Computed values

Hf4CoAg (space group P4/mmm) / hybrid DFT (HSE06) / net spin moment 0.20 μB per atom